Computed values

r²SCAN predicts that Tb5Ru19P12 (P-62m, No. 189) has a plasma frequency of 2.05 eV, a rms Fermi velocity of 2.40 ×10⁵ m/s, a resistivity times mean free path of 30.0 ×10⁻¹⁶ Ω m², a lowest plasma frequency of 1.32 eV, a highest plasma frequency of 3.02 eV and a resistivity times mean free path along best axis of 14.0 ×10⁻¹⁶ Ω m².

r²SCAN+rVV10 gives rhenium(VI) chloride (R-3, No. 148) a plasma frequency of 1.24 eV, a rms Fermi velocity of 1.69 ×10⁵ m/s, a resistivity times mean free path of 57.2 ×10⁻¹⁶ Ω m², a lowest plasma frequency of 1.17 eV, a highest plasma frequency of 1.35 eV and a resistivity times mean free path along best axis of 46.4 ×10⁻¹⁶ Ω m².

r²SCAN gives MoNiPdPt (P4mm, No. 99) a plasma frequency of 6.19 eV, a rms Fermi velocity of 5.44 ×10⁵ m/s, a resistivity times mean free path of 7.60 ×10⁻¹⁶ Ω m², a lowest plasma frequency of 4.70 eV, a highest plasma frequency of 6.81 eV and a resistivity times mean free path along best axis of 6.44 ×10⁻¹⁶ Ω m².

r²SCAN predicts that ZrTa4Ir5 (P4/mmm) has a plasma frequency of 6.52 eV, a rms Fermi velocity of 5.81 ×10⁵ m/s, a resistivity times mean free path of 7.35 ×10⁻¹⁶ Ω m², a lowest plasma frequency of 5.83 eV, a highest plasma frequency of 6.84 eV and a resistivity times mean free path along best axis of 6.47 ×10⁻¹⁶ Ω m².

r²SCAN predicts that PdPt8B5 (C2/m, No. 12) has a plasma frequency of 3.71 eV, a rms Fermi velocity of 6.15 ×10⁵ m/s, a resistivity times mean free path of 23.7 ×10⁻¹⁶ Ω m², a lowest plasma frequency of 3.27 eV, a highest plasma frequency of 4.07 eV and a resistivity times mean free path along best axis of 21.3 ×10⁻¹⁶ Ω m².

r²SCAN gives Sc4Rh2PtAu (R-3m, No. 166) a plasma frequency of 6.00 eV, a rms Fermi velocity of 6.74 ×10⁵ m/s, a resistivity times mean free path of 9.51 ×10⁻¹⁶ Ω m², a lowest plasma frequency of 5.99 eV, a highest plasma frequency of 6.01 eV and a resistivity times mean free path along best axis of 9.47 ×10⁻¹⁶ Ω m².

r²SCAN predicts that CrCu7 (Fm-3m, No. 225) has a plasma frequency of 5.60 eV, a rms Fermi velocity of 6.62 ×10⁵ m/s, a resistivity times mean free path of 10.9 ×10⁻¹⁶ Ω m² and a spin polarisation of current of -13 %.

r²SCAN predicts that SrRhAl3 (P4/nmm, No. 129) has a plasma frequency of 3.14 eV, a rms Fermi velocity of 4.21 ×10⁵ m/s, a resistivity times mean free path of 25.0 ×10⁻¹⁶ Ω m², a lowest plasma frequency of 2.31 eV, a highest plasma frequency of 3.48 eV and a resistivity times mean free path along best axis of 21.6 ×10⁻¹⁶ Ω m².